Computed values

[LAK with a full core hole on r2SCAN geometries] a-GaZnO (Ga:Zn = 2:1), O atom (of a hydroxyl; neighbours Ga at 1.94 Å (which has 4 O), Zn at 2.11 Å (4 O), Zn at 2.14 Å (4 O); H at 0.974 Å; 0.97 Å from the defect) at interstitial H (charge +1; as a hydroxyl; nearest metals Ga at 2.4 Å, Zn at 2.5 Å, Zn at 2.6 Å, Ga at 2.8 Å and Ga at 3.1 Å) (remark: such values missed their lab check; a learned potential made the glass): shift in the O K-edge absorption threshold with respect to the same atom without the defect = 2.36 eV, O K-edge XANES centroid shift (same atom, with defect minus without) = 0.71 eV